{"formula": "Ge diffusion along the (11-22)[1-100] symmetric tilt grain boundary in hcp Ru", "xc": "DFT-r2SCAN", "remark": "this method missed its lab check", "segregation energy relative to the most stable site in bulk Ru (negative = favourable) [eV]": -0.36}
{"formula": "H diffusion along the coincidence interface of Ru(0001) with TiN(001)", "case": "matched at 16:11 surface cells, rotated by 4.3°, TiN strained by 3.1% and -0.2%", "xc": "DFT-PBEsol", "remark": "the same calculation in r2SCAN missed its lab check; an idealized interface", "segregation energy relative to the most stable site in bulk Ru (negative = favourable) [eV]": -0.14}